Computed values

Q: What does DFT (PBEsol) give for Sn7Si5C2 (R3m)?
A: The density of electronic states g(E) within roughly 0.4 eV on either side of the Fermi level is 0.393 states/eV per atom.

Q: What does optB88-vdW give for monoclinic Ga3AlPN3 (Pm)?
A: The density of electronic states g(E) within roughly 0.4 eV on either side of the Fermi level is 0.040 states/eV per atom.

Q: What does MS-PBEl give for TaTi2AlB8 (P6/mmm)?
A: The density of electronic states g(E) within roughly 0.4 eV on either side of the Fermi level is 0.205 states/eV per atom.

Q: What does DFT-LDA give for RuPb2 (I4/mcm)?
A: The density of electronic states g(E) within roughly 0.4 eV on either side of the Fermi level is 0.906 states/eV per atom and the max. Γ phonon freq. (computed cell) is 181.4 cm^-1.

Task: estimate the DFT (PBEsol) result for orthorhombic Mg3Hf2TiZr3Pd3 (Cmm2) (remark: doubtful: it relaxed to a cell whose proportions differ from the given one's by over 8%).
Answer: density of electronic states g(E) within roughly 0.4 eV on either side of the Fermi level 0.624 states/eV per atom, G_H 43.35 GPa, aggregate Young's modulus Y (VRH) 112.8 GPa, max. Γ phonon freq. (computed cell) 266.1 cm^-1, mixing energy relative to MgHfZrPd and MgTiZrPd in the P4mm structure 7.755 meV/atom and VRH Poisson's ratio 0.302

Task: estimate the LAK result for Hf3TiSe5Te3 (P3m1) (at 8 GPa).
Answer: density of electronic states g(E) within roughly 0.4 eV on either side of the Fermi level 0.267 states/eV per atom

Q: What does DFT-LDA give for tetragonal ordered Zr3ZnAl0.5In1.5 (I4mm)?
A: The density of electronic states g(E) within roughly 0.4 eV on either side of the Fermi level is 0.729 states/eV per atom.

Task: estimate the r2SCAN meta-GGA result for PdMg (R-3m).
Answer: density of electronic states g(E) within roughly 0.4 eV on either side of the Fermi level 0.364 states/eV per atom

Task: estimate the revTPSS result for orthorhombic MgIn2 (Cmmm).
Answer: density of electronic states g(E) within roughly 0.4 eV on either side of the Fermi level 0.413 states/eV per atom

Task: estimate the AM05 result for monoclinic ordered Sn0.2Ge0.7Si0.1 (Cm).
Answer: density of electronic states g(E) within roughly 0.4 eV on either side of the Fermi level 0.048 states/eV per atom

Q: What does r2SCAN meta-GGA give for monoclinic Nb3Fe (C2/m)?
A: The density of electronic states g(E) within roughly 0.4 eV on either side of the Fermi level is 1.029 states/eV per atom, the spin polarisation of the electronic states near the Fermi level is -4.73 % and the highest spin magnetic moment among all atomic sites is 2.327 Bohr magnetons.

Task: estimate the DFT (PBEsol) result for cubic WO2 (Fm-3m).
Answer: density of electronic states g(E) within roughly 0.4 eV on either side of the Fermi level 1.229 states/eV per atom

Task: estimate the AM05 result for tetragonal ordered ScTaSn0.75Ge0.25 (I4mm).
Answer: density of electronic states g(E) within roughly 0.4 eV on either side of the Fermi level 0.748 states/eV per atom

Task: estimate the DFT-LDA result for rhombohedral Pb3Si5Ge8 (R3m) (fixed Sn3Si5Ge8 cell).
Answer: density of electronic states g(E) within roughly 0.4 eV on either side of the Fermi level 0.142 states/eV per atom

Q: What does rVV10+SOC give for tetragonal TiCo2Al2 (I4/mmm)?
A: The density of electronic states g(E) within roughly 0.4 eV on either side of the Fermi level is 1.025 states/eV per atom, the highest spin magnetic moment among all atomic sites is 1.323 Bohr magnetons and the maximum absolute site-resolved orbital moment m_orb is 0.048 Bohr magnetons.

Task: estimate the r2SCAN+SOC result for MgZn5Te6 (P-31m).
Answer: density of electronic states g(E) within roughly 0.4 eV on either side of the Fermi level 0.254 states/eV per atom

Task: estimate the DFT (PBEsol) result for hexagonal SrPd5 (P6/mmm).
Answer: density of electronic states g(E) within roughly 0.4 eV on either side of the Fermi level 0.843 states/eV per atom and max. Γ phonon freq. (computed cell) 255.3 cm^-1

Q: What does DFT (PBEsol) give for tetragonal Ca3W2As6 (I4/mmm)?
A: The density of electronic states g(E) within roughly 0.4 eV on either side of the Fermi level is 0.534 states/eV per atom.

Task: estimate the rev-vdW-DF2 result for FeBe3 (P4/mmm) (-1.6% uniaxial strain along [110]) (remark: not the ground state).
Answer: density of electronic states g(E) within roughly 0.4 eV on either side of the Fermi level 0.526 states/eV per atom, highest spin magnetic moment among all atomic sites 0.947 Bohr magnetons, energy relative to the unstrained structure 1.896 meV/atom and uniaxial tensile stress (negative in compression) -4.684 GPa

Q: What does DFT (PBEsol) give for TiRhSi (Pnma)?
A: The density of electronic states g(E) within roughly 0.4 eV on either side of the Fermi level is 0.730 states/eV per atom, the G_H is 97.89 GPa, the aggregate Young's modulus Y (VRH) is 253.2 GPa, the VRH Poisson's ratio is 0.293, the polycrystalline P-wave velocity is 6.907 km s⁻¹ and the speed of sound (shear waves, polycrystal) is 3.736 km s⁻¹.

Task: estimate the HSE12s result for orthorhombic InScCu2 (Immm).
Answer: density of electronic states g(E) within roughly 0.4 eV on either side of the Fermi level 0.275 states/eV per atom

Task: estimate the r2SCAN meta-GGA result for tetragonal NiPtAu8 (P4/m) (remark: doubtful: the average over energy may be far from the value at the Fermi level itself, and can even change the other way).
Answer: density of electronic states g(E) within roughly 0.4 eV on either side of the Fermi level 0.563 states/eV per atom

Q: What does revTPSS give for orthorhombic WS3 (Imma)?
A: The density of electronic states g(E) within roughly 0.4 eV on either side of the Fermi level is 0.518 states/eV per atom.

Q: What does vdW-DF-cx give for monoclinic InAl6Sb3As4 (C2/m)?
A: The density of electronic states g(E) within roughly 0.4 eV on either side of the Fermi level is 0.378 states/eV per atom.

Q: What does LAK give for monoclinic Y2SbSe (C2/m)?
A: The density of electronic states g(E) within roughly 0.4 eV on either side of the Fermi level is 0.373 states/eV per atom.

Q: What does r2SCAN meta-GGA give for Ni2CuAuSn8 (I4/mmm)?
A: The density of electronic states g(E) within roughly 0.4 eV on either side of the Fermi level is 0.400 states/eV per atom, the max. Γ phonon freq. (computed cell) is 168.4 cm^-1 and the mixing energy relative to NiCuSn4 and NiAuSn4 in the P4/mmm structure is 3.227 meV/atom.

Q: What does DFT (PBEsol) give for rock-salt VC (Fm-3m)?
A: The density of electronic states g(E) within roughly 0.4 eV on either side of the Fermi level is 0.545 states/eV per atom and the max. Γ phonon freq. (computed cell) is 654.6 cm^-1.

Task: estimate the PBEsol+SOC result for trigonal MnFe2Hf3Sb6 (P-31m).
Answer: density of electronic states g(E) within roughly 0.4 eV on either side of the Fermi level 0.705 states/eV per atom

Task: estimate the DFT (PBEsol) result for monoclinic K3EuBi2S6 (C2/m).
Answer: density of electronic states g(E) within roughly 0.4 eV on either side of the Fermi level 0.774 states/eV per atom, spin polarisation of the electronic states near the Fermi level 76.54 %, G_H 22.71 GPa, aggregate Young's modulus Y (VRH) 57.53 GPa, highest spin magnetic moment among all atomic sites 6.378 Bohr magnetons and VRH Poisson's ratio 0.266

Q: What does r2SCAN meta-GGA give for monoclinic VZr2Se5S (Cm)?
A: The density of electronic states g(E) within roughly 0.4 eV on either side of the Fermi level is 0.371 states/eV per atom, the spin polarisation of the electronic states near the Fermi level is 71.96 % and the highest spin magnetic moment among all atomic sites is 1.395 Bohr magnetons.

Q: What does HSE06 hybrid DFT give for Sc3Bi2Te (C2/m)?
A: The density of electronic states g(E) within roughly 0.4 eV on either side of the Fermi level is 0.378 states/eV per atom.

Q: What does r2SCAN+rVV10 give for CaPdNiP2 (F222)?
A: The density of electronic states g(E) within roughly 0.4 eV on either side of the Fermi level is 0.442 states/eV per atom.